The vacancy-mediated Co self-diffusion jump in cobalt disilicide (Fm3̄m) (migration path of 3.76 Å, initial-to-final site vector (0, 0.5, 0.5) in crystal coordinates) was studied in PBEsol + a wind-force scattering model (remark: the same calculation in r2SCAN missed its lab check; its sign is often wrong in transition metals; the jump passes through an intermediate minimum), where its electron-wind coefficient K, the wind's effective charge times the resistivity (negative if pushed along the electron flow) (current along the jump) equals -529 μΩ cm. Within PBEsol, SiC (F-43m) (in shear on (111) along [-1-12], other stresses relaxed) (remark: not checked against measurements) is found to have an engineering shear strain at the peak stress of 29.8 %. The reaction Hf(NMe2)4 → C8H23HfN4* + H* (by C-H scission; Hf(NMe2)4 = tetrakis(dimethylamido)hafnium) at a full inhibitor layer of hexanethiol (bound by HexSH → C6H13S* + ½ H2; 6.1 per nm²) on clean (111) surface of copper (supercell area 1.48 nm², p_gas = 10 Pa) was studied in transition-state theory on optB88-vdW//r2SCAN+rVV10 (remark: not checked against measurements; a surface atom is drawn up, over an unknown barrier; an inhibitor lifts off the surface, over an unknown barrier; from a constrained structure, not a true saddle; includes a rearrangement of the surface; the final products' energy is unknown; with estimated vibrations), where its log10 of the net rate per site in s⁻¹, ignoring competing reactions (150 °C) equals -42.2, its log10 of the net rate per site in s⁻¹, ignoring competing reactions (250 °C) equals -35.2 and its log10 of the net rate per site in s⁻¹, ignoring competing reactions (350 °C) equals -30.4. Within r2SCAN on r2SCAN+rVV10 geometries, a C atom (in C5H2F6O2; bonded to H and 2 C) of reacted hexafluoroacetylacetone (enol) (turned into C6H5F6O2 (with CH3 from the slab, on Si)) on TMS-functionalized α-cristobalite SiO₂(101) with 2.4 O-TMS and 2.4 OH per nm² (adsorbed at an areal density of 0.61/nm²) (remark: one of several forms of this termination; other products may be lower) is found to have a Bader charge of C (ground state) of 0.15 e, a Bader charge of C (with the core hole, counting its charge) of -1.20 e and an adsorbate's gain of Bader electrons with the core hole (which overstates the charge transfer) of 0.21. Within r2SCAN, a Zn atom (neighbours O at 1.91, 2.09 and 2.09 Å; H at 1.60 Å; nearest metal Ga at 2.82 Å; 1.6 Å from the defect) at an O vacancy holding one H (charge -1; as H on metal; the missing O was bonded to 2 In and 1 Zn; nearest metals In at 1.8 Å, In at 1.8 Å, Zn at 2.0 Å, Ga at 3.0 Å and Ga at 3.4 Å) in a-InGaZnO₄ model prepared by cooling at 3 K/ps (remark: not checked against measurements; a learned potential made the glass; metals trap two of the electrons, and in HSE06 such forms are almost never as stable as charge +1; without the cell's charged background, about 0.2 eV higher per unit of positive charge; with the core hole its sign may differ) is found to have an initial-state Zn 1s binding-energy shift (relative to its element's mean in the defect-free film) of 0.69 eV and an initial-state Zn 1s binding-energy shift (relative to the same atom without the defect) of 0.79 eV. the gas-phase dissociation GeCl4(PMe3) → GeCl4 + PMe3 was studied in PBE0-D3(BJ)//ωB97X-D3(BJ) (remark: not checked against measurements), where its bond dissociation energy at 0 K equals 0.53 eV. Within HSE06-D3//r2SCAN+rVV10, Me2AlCl on germanium(100)-(2×1) with one Cl atom on each dimer atom (coverage 0.78 per nm², reacted: split into AlCH3Cl2 (with Cl from the surface, on Cl) and CH3 (on Ge), 1 Al-C bond opened) (remark: not checked against measurements; counts from the monomer, though the vapour can be largely dimers; other products may be lower) is found to have a reactive adsorption energy from the gas (negative if exothermic) of -1.73 eV. Within r2SCAN-D4//ωB97X-D3(BJ), I⁻ formation from gaseous AlFI₂ by electron-induced ion-pair dissociation, leaving AlFI⁺ (remark: not checked against measurements) is found to have a thermochemical threshold energy at 0 K of 8.22 eV.